an extra Ag atom in fluorosilicate glass (SiOF) with 7% F, charge -1, mean over cells' lowest sites by r²SCAN (remark: this method missed its lab check; the glass is a bond-switching model) → distance from Ag to its nearest atom 2.54 Å